| Compound | Space group | System | Functional | Theoretical VBM–CBM gap [eV] |
|---|---|---|---|---|
| Ru₅Ni | P-6m2, No. 187 | at the lattice parameters of Ru₅Pt | r2SCAN+rVV10 | 0.00 |
| In₄AlPAs₄ | Imm2, No. 44 | +3% uniaxial strain parallel to [100] | r2SCAN+D4 | 0.59 |